First-principles data

According to PBEsol, a (010)-oriented surface of Cu4ZnAl in C2/m (7.0 Å film) has a surface energy per unit area of 1.75 J/m^2.
At the PBEsol level, a (101)-oriented surface of Mg3Au2In in P4/mmm (12.5 Å film) shows a DOS within ~0.2 eV of EF of 0.350 states/eV per atom.
According to r2SCAN, an Ag substitutional on Zn (site 4 of 4) in MgZn2O3 in P3m1 (1 in 16) has a total spin magnetic moment of the cell of 1 Bohr magnetons and a largest local spin magnetic moment μ_spin of 0.272 Bohr magnetons.
At the rVV10 level, a sheet of Mo2STe3 in C2/m (1 layer) (remark: doubtful) shows an ionization energy of 5.33 eV.
At the SG4 level, a (110)-oriented surface of WPd8 in I4/mmm (11.6 Å film) shows a DOS within ~0.2 eV of EF of 0.837 states/eV per atom.
At the optB88-vdW level, a (110) film of Mg4Ag5Zn (about 9 Å thick, with In for the outermost Mg) shows a work function φ of 4.43 eV.
According to HSEsol, Pt5PbP in P4/mmm has a DOS within ~0.4 eV of EF of 0.262 states/eV per atom.
According to r2SCAN, Ba5Zn6 in P-6m2 has a ΔEf of -0.17 eV atom⁻¹.
At the PET-MAD-S 1.6 (machine-learned potential) level, Au3In3BiSb2 in P3m1 (remark: without LO-TO splitting) shows a maximum zone-center phonon frequency (no LO-TO splitting) of 124 cm^-1.
According to TM, a Cr substitutional on Al (4-fold site) in rhombohedral Al4C3 (1 in 36) (remark: doubtful: it includes the strain energy of another functional's geometry) has a ΔE_sub of 2.32 eV.
At the PET-MAD-S 1.6 (machine-learned potential) level, La2IrPd in P21/m shows a lowest optical phonon frequency at Γ (imaginary shown as negative) of 43.37 cm^-1.
At the r2SCAN level, PdAgS4 in P2/c shows a unit cell dimension a of 7.899 Å, a unit-cell parameter b of 4.053 Å and a unit cell dimension c of 8.609 Å.
At the r2SCAN level, a W substitutional on Mo in Hf2MoZn2 in Cmmm (1 in 7) shows a ΔE_sub of 0.35 eV.
At the PBEsol+D3(BJ) level, Ba substituting for K in KBrF4 in I4/mcm (1 in 4) shows a ΔE_sub of -2.57 eV.
According to HSE06, Gd2O2Te in I4/mmm has a largest local spin magnetic moment μ_spin of 6.850 Bohr magnetons.
At the r2SCAN level, Ag2HgGeTe2S2 in C2 shows a mean atomic volume of 27.5 Å³ per atom.
At the PBEsol level, the (110) surface of Hf5Co4Pd in P4/mmm (8.8 Å film) shows a work function φ of 3.95 eV.
According to r2SCAN, a (110)-oriented surface of V5Cr3 in P4/mmm (6.1 Å film) has a DOS within ~0.2 eV of EF of 1.181 states/eV per atom.
According to r2SCAN, a (100)-oriented surface of Sb2OS2 in Cmc21 (7.7 Å film) (remark: doubtful: the cells may differ in a second way, such as a distortion that only some of them made, so their differences needn't come from the stated change) has a CBM depth below vacuum of 4.09 eV.
According to r2SCAN, a Mo substitutional on Hg in stannite-type Cu2HgGeS4 (1 in 4) (remark: doubtful: the moment doesn't fit the electron count, so bands are partly filled on this k-mesh) has a total spin magnetic moment of the cell of 1.804 Bohr magnetons and a largest local spin magnetic moment μ_spin of 0.924 Bohr magnetons.
According to r2SCAN, a (10-10)-oriented surface of AuCoO2 in R-3m (8.3 Å film) has a work function φ of 5.00 eV.
According to HSE06, LiTaIrAl in F-43m (remark: doubtful: it includes the strain energy of another functional's geometry) has a ΔEf of -0.83 eV atom⁻¹.
At the GLLB-SC level, an isolated sheet of ordered W0.4Mo0.6S1.2Se0.8 in Cm (1 layer) shows a directional harmonic mean hole mass ⟨1/mh*⟩⁻¹ of 0.507 m_e.
At the HSE06 level, a thin (0001)-oriented layer of Pt2AuSn4 (about 9 Å thick (on the ordered crystal's own axes), with Si for the outermost Sn) shows a work function φ of 4.81 eV.